1. cobalt chloride CoCl2 in No. 164, sheet, number of layers: 1: rev-vdW-DF2 mean distance to the nearest neighbour 2.415 Å, height between the outermost atoms 2.689 Å, lattice constant a 3.475 Å
2. HfZrZn in I4mm, (110) surface, 4.5 Å film: GGA-PBEsol mean distance to the nearest neighbour 2.820 Å, distance between the film's outermost nuclei 2.470 Å, shortest distance between two atoms 2.796 Å
3. Mg3SeTe2(10-10) surface in No. 186, 7.8 Å thick: GGA-PBE mean distance to the nearest neighbour 2.645 Å, distance between the film's outermost nuclei 5.843 Å, shortest distance between two atoms 2.472 Å
4. titanium tantalum carbide TiTaC2 in No. 166, (11-20) surface plane, 7.7 Å thick: GGA-PBEsol mean distance to the nearest neighbour 2.097 Å, distance between the film's outermost nuclei 6.291 Å, shortest distance between two atoms 2.019 Å
5. sodium lutetium oxide NaLuO2 in No. 141, (001) surface plane, 7.5 Å thick: GGA-PBE mean distance to the nearest neighbour 2.185 Å, distance between the film's outermost nuclei 5.663 Å
6. 3R-TaS2, sheet, 5L: PBE+D3(BJ) mean distance to the nearest neighbour 2.469 Å, height between the outermost atoms 27.03 Å, mean spacing of the layers 5.970 Å
7. titanium niobium silicide TiNbSi4 in No. 38, (010) surface plane, 5.3 Å thick: GGA-PBEsol mean distance to the nearest neighbour 2.484 Å, distance between the film's outermost nuclei 3.784 Å, shortest distance between two atoms 2.391 Å
8. titanium chromium carbide TiCrC2 in No. 166, (10-10) surface plane, 3.4 Å thick: GGA-PBE (remark: doubtful) mean distance to the nearest neighbour 1.969 Å, distance between the film's outermost nuclei 2.289 Å, shortest distance between two atoms 1.910 Å
9. scandium zinc aluminum oxide ScZnAlO4 in No. 160, (11-20) surface plane, 4.8 Å thick: LDA mean distance to the nearest neighbour 1.854 Å, distance between the film's outermost nuclei 3.352 Å, shortest distance between two atoms 1.765 Å
10. ordered FeSe0.5Te0.5(100) surface in No. 59, 5.8 Å thick: GGA-PBEsol mean distance to the nearest neighbour 2.366 Å, distance between the film's outermost nuclei 4.115 Å, shortest distance between two atoms 2.289 Å
11. Ge3Bi3SbAs2Se12, sheet: r²SCAN mean distance to the nearest neighbour 2.677 Å, height between the outermost atoms 10.71 Å, lattice constant a 6.886 Å, mean distance from Sb to its 6 nearest neighbours 2.938 Å, mean distance from As to its 6 nearest neighbours 2.795 Å
12. L21 Ni2MnIn(110) surface, 6.3 Å thick: GGA-PBEsol mean distance to the nearest neighbour 2.499 Å, distance between the film's outermost nuclei 4.778 Å, shortest distance between two atoms 2.430 Å